First-principles data

LaAg3Sn2 (space group C2/m) by r²SCAN -> ΔH_f -0.36 eV/atom